Computed values

When a surface Hf atom (bonded to 3 O and 4 F, and to O of the adsorbate; 2.1 Å below the adsorbate-free surface's top heavy atom) beside intact adsorbed HCOOH on fluorinated m-HfO$_{2}$($\bar{1}$11) at a coverage of 18.3 F atoms nm⁻² (surface concentration Γ = 0.76 nm⁻²) is calculated with r²SCAN+rVV10 (remark: the surface is metastable, as it has a lower form; a bond of the surface opens), the shortest Hf-O bond distance is 1.96 Å, the largest bonded Hf–O distance is 2.30 Å, the shortest Hf-F bond distance is 2.05 Å, the largest bonded Hf–F distance is 2.39 Å and the Hf–O(ads) bond length is 2.20 Å.

When a Hf atom (in C6H15HfO3; bonded to 3 O, and to 2 O of the surface) of the adsorbed product of the step O-H* + Hf(OEt)4 → O-Hf(OEt)3* + EtOH on α-cristobalite SiO2(101) with 4.9 single silanols per nm² (coverage 0.61 per nm²) is calculated with r²SCAN+rVV10 (remark: the product may have lower forms), the shortest Hf-O bond distance is 1.90 Å, the largest bonded Hf–O distance is 1.99 Å, the distance from Hf to the nearest surface O atom is 1.97 Å, the distance from Hf to the farthest surface O atom bonded to it is 2.44 Å and the height above the topmost non-hydrogen atom of the adsorbate-free surface is 1.3 Å.